Calculated properties

Within DD-PBE0 on HSE06 geometries, O on N's site next to a vacancy of Al in wurtzite AlN (space group P63mc) (charge 0, spin 1, about Cs symmetry, nucleus: Al with 4 N at 1.83 to 1.92 Å, 4.54 Å from the atom with the most spin) is found to have a quadrupole coupling eQVzz/h of ²⁷Al of -6.09 MHz and a net spin on the atom (in its Voronoi cell) of 0.002 electrons.
Interstitial O next to interstitial O in α-Al2O3 (space group R-3c) (charge +1, spin 1/2, about C1 symmetry, nucleus: Al with 6 O at 1.77 to 2.16 Å, 2.85 Å from the atom with the most spin) was studied in DD-PBE0 on HSE06 geometries, where its quadrupole coupling eQVzz/h of ²⁷Al equals -10.6 MHz and its net spin on the atom (in its Voronoi cell) equals 0.002 electrons.